TlInSe<sub>2</sub> (thallium indium diselenide) (R-3m, No. 166), temperature: 300 by r²SCAN+rVV10 → lattice thermal conductivity along the most conductive direction at room temperature (BTE, r2SCAN) 1.16 W/m·K, mean κ<sub>lat</sub> at room temperature with no phonon–isotope scattering (r2SCAN phonon BTE) 1.05 W/m·K, 4-phonon to total scattering rate ratio for heat-carrying modes (phonon BTE, r2SCAN, 300 K) 16.2 %, r2SCAN BTE mean free path Λ<sub>50</sub> at 50% thermal conductivity accumulation at room temperature 3.2 nm, r2SCAN phonon thermal conductivity in the a direction at room temperature from Boltzmann transport theory 1.16 W/m·K, lattice thermal conductivity along the b axis at room temperature (BTE, r2SCAN) 1.16 W/m·K
In2AlSb3 (I-4m2) by r²SCAN+rVV10 → lattice thermal conductivity along the most conductive direction at room temperature (BTE, r2SCAN) 13.58 W/m·K